Computed values

Q: What does r2SCAN give for tantalum-doped cubic SrTiO3 (space group Pm-3m), 12.5% Ti-site substitution, 2.1×10²¹ cm⁻³ (periodic charge-neutral doping, pristine r2SCAN lattice constants, SOC not included) (remark: not checked against measurements; forms that distort the whole host were lower)?
A: The E_F − E_C (rigid-band approximation, undoped host at the same electron concentration) is 0.220 eV and the Fermi-level DOS of the undoped crystal in the rigid-band approximation (RBA) at the same electron density n is 1.6e+22 per eV per cm³.

Task: estimate the r2SCAN result for selenium-doped cubic BN (space group F-43m), 1.56% N-site substitution, 1.3×10²¹ cm⁻³ (periodic charge-neutral doping, pristine r2SCAN lattice constants, SOC not included) (remark: not checked against measurements).
Answer: E_F − E_CBM of the pure host at equal electron concentration with a homogeneous compensating background charge 0.481 eV

Q: What does TASK on r2SCAN geometries give for GaP (F-43m) with Si on 3.12% of the Ga sites (7.7×10²⁰ cm⁻³) (periodic array of neutral dopants, at the undoped r2SCAN lattice, no spin-orbit coupling) (remark: not checked against measurements; the sampled k-points may miss some valleys)?
A: The E_F − E_CBM of the pure host at equal electron concentration with a homogeneous compensating background charge is 0.225 eV.

Task: estimate the r2SCAN result for niobium-doped Ga2O3 in the α (R-3c) phase (Nb on 3.12% of Ga sites, 1.3×10²¹ Nb atoms per cm³) (periodic charge-neutral doping, pristine r2SCAN lattice constants, SOC not included) (remark: not checked against measurements; dopant states pin the Fermi level, so the carrier count is an estimate).
Answer: E_F − E_C (rigid-band approximation, undoped host at the same electron concentration) 0.384 eV and Fermi-level DOS of the undoped crystal in the rigid-band approximation (RBA) at the same electron density n 6.6e+20 per eV per cm³

Task: estimate the TASK on r2SCAN geometries result for the F-43m GaP host with silicon incorporated at 1.56% of the gallium lattice positions (3.9×10²⁰ cm⁻³) (periodic charge-neutral doping, pristine r2SCAN lattice constants, SOC not included) (remark: not checked against measurements; the sampled k-points may miss some valleys).
Answer: E_F − E_CBM of the pure host at equal electron concentration with a homogeneous compensating background charge 0.147 eV

Q: What does r2SCAN give for InAlP2 (P-4m2) containing 1.4×10²¹ Si atoms/cm³ in place of 12.5% of the In atoms (ordered alloy, neutral dopants in a periodic supercell, undoped r2SCAN lattice parameters, without SOC) (remark: not checked against measurements; the Fermi level is uncertain; the sampled k-points may miss some valleys)?
A: The Fermi level position above the CBM is 0.357 eV.

Task: estimate the LAK on r2SCAN geometries result for rhombohedral (R3m) InGaZnO4 in which 6.25% of the Zn is replaced by Sc ([Sc] = 7.7×10²⁰ cm⁻³) (crystal with separate Ga and Zn layers, neutral dopants in a periodic supercell, undoped r2SCAN lattice parameters, without SOC) (remark: not checked against measurements).
Answer: E_F − E_CBM of the pure host at equal electron concentration with a homogeneous compensating background charge 0.973 eV

Task: estimate the r2SCAN result for SrTiO3 in the cubic Pm-3m structure with 1.23% of the O atoms replaced by Cl (6.2×10²⁰ cm⁻³) (periodic charge-neutral doping, pristine r2SCAN lattice constants, SOC not included) (remark: not checked against measurements; forms that distort the whole host were lower).
Answer: E_F − E_CBM of the pure host at equal electron concentration with a homogeneous compensating background charge 0.112 eV

Task: estimate the TASK on r2SCAN geometries result for P63mc GaN containing 1.2×10²¹ cm⁻³ of Ti_Ga substitutional defects (2.78% of Ga sites) (dopants neutral and periodically arranged, cell fixed at undoped r2SCAN, Wyckoff site symmetry m, no SOC) (remark: not checked against measurements; another form is close in energy, and other methods may prefer it; dopant states pin the Fermi level, so the carrier count is an estimate).
Answer: E_F − E_C (rigid-band approximation, undoped host at the same electron concentration) 0.286 eV and Fermi-level DOS of the undoped crystal in the rigid-band approximation (RBA) at the same electron density n 4.2e+20 per eV per cm³

Task: estimate the r2SCAN result for α-Ga2O3 (R-3c) with Cl on 1.04% of the O sites (6.5×10²⁰ cm⁻³) (periodic array of neutral dopants, at the undoped r2SCAN lattice, no spin-orbit coupling) (remark: not checked against measurements).
Answer: E_F − E_C (rigid-band approximation, undoped host at the same electron concentration) 0.883 eV and Fermi-level DOS of the undoped crystal in the rigid-band approximation (RBA) at the same electron density n 1.3e+21 per eV per cm³

Task: estimate the TASK on r2SCAN geometries result for the F-43m GaP host with selenium incorporated at 3.12% of the phosphorus lattice positions (7.7×10²⁰ cm⁻³) (periodic charge-neutral doping, pristine r2SCAN lattice constants, SOC not included) (remark: not checked against measurements).
Answer: E_F − E_C (rigid-band approximation, undoped host at the same electron concentration) 0.220 eV and Fermi-level DOS of the undoped crystal in the rigid-band approximation (RBA) at the same electron density n 6.2e+21 per eV per cm³

Q: What does r2SCAN give for α-Ga2O3 (R-3c) with Si on 6.25% of the Ga sites (2.6×10²¹ cm⁻³) (periodic array of neutral dopants, at the undoped r2SCAN lattice, no spin-orbit coupling) (remark: not checked against measurements)?
A: The E_F − E_CBM of the pure host at equal electron concentration with a homogeneous compensating background charge is 1.813 eV.

Task: estimate the r2SCAN result for Zn2SnO4 (P4122) with 6.25% of the Zn sites occupied by Ti (1.5×10²¹ cm⁻³) (ordered array of neutral impurities, 6 nearest-neighbor O, pure host's r2SCAN lattice, local symmetry 2, spin-orbit coupling neglected) (remark: not checked against measurements).
Answer: E_F − E_C (rigid-band approximation, undoped host at the same electron concentration) 1.380 eV and Fermi-level DOS of the undoped crystal in the rigid-band approximation (RBA) at the same electron density n 2.2e+21 per eV per cm³

Task: estimate the r2SCAN result for S-doped GaAlAs2 (P-4m2, 1.56% of As sites substituted, 3.4×10²⁰ cm⁻³) (ordered alloy, neutral dopants in a periodic supercell, undoped r2SCAN lattice parameters, without SOC) (remark: not checked against measurements).
Answer: E_F − E_C (rigid-band approximation, undoped host at the same electron concentration) 0.357 eV and Fermi-level DOS of the undoped crystal in the rigid-band approximation (RBA) at the same electron density n 3.3e+21 per eV per cm³

Task: estimate the LAK on r2SCAN geometries result for rutile GeO2 (P42/mnm) doped with Sb on 4.17% of the Ge sites (1.5×10²¹ cm⁻³) (periodic charge-neutral doping, pristine r2SCAN lattice constants, SOC not included) (remark: not checked against measurements).
Answer: E_F − E_C (rigid-band approximation, undoped host at the same electron concentration) 1.263 eV and Fermi-level DOS of the undoped crystal in the rigid-band approximation (RBA) at the same electron density n 2.3e+21 per eV per cm³

Task: estimate the HSE06 on r2SCAN geometries result for β-Ga2O3 (C2/m) with I on 5.56% of the O sites (3.2×10²¹ cm⁻³) (periodic array of neutral dopants, site beside 3 Ga (1 of them tetrahedral), at the undoped r2SCAN lattice, no spin-orbit coupling) (remark: not checked against measurements).
Answer: E_F − E_CBM of the pure host at equal electron concentration with a homogeneous compensating background charge 2.039 eV